We ran r2SCAN+D3(BJ) on a sheet of InGa5Te6 (-2.4% biaxial strain in its plane) and found that its conduction band minimum below the vacuum level is 3.40 eV. We ran DFT (PBEsol) on a freestanding sheet of HfSe2 and found that its conduction band minimum below the vacuum level is 5.03 eV.